Computed values

P₄Ru₆Sc (P6̄m2, #187) by r2SCAN => plasma frequency ω_p 3.1 eV, root-mean-square Fermi velocity 0.35 ×10⁶ m/s, DOS at E_F summed over both spin channels 0.41 per eV per atom, electron-phonon coupling strength 0.45, transport electron-phonon coupling constant 0.45, phonon energy at 50% of the integrated transport EPC strength λ_tr 20 meV
Al₄IrLa₂Pt₃ (P4̄m2, #115) by r2SCAN => plasma frequency along the a axis 4.4 eV, plasma frequency ω_p along c 2.9 eV